DFT results

Formula	System	Method	Mo–Br separation for the bond that undergoes scission in the reaction [Å]	Mayer bond order of the Mo–Br bond broken in the reaction	Mo–Si distance (bond formed in the reaction) [Å]	Mayer bond index of the Mo-Si bond that the reaction creates	Si–Br distance (bond formed in the reaction) [Å]	Mayer bond index of the Si-Br bond that the reaction creates
gas-phase insertion transition state [MoO2Br2···SiHCl]‡ leading to MoO2(SiHBrCl)Br	S = 0 pathway, step 2 of 2	ωB97X-D3(BJ)	2.98	0.30	2.50	0.87	2.25	1.00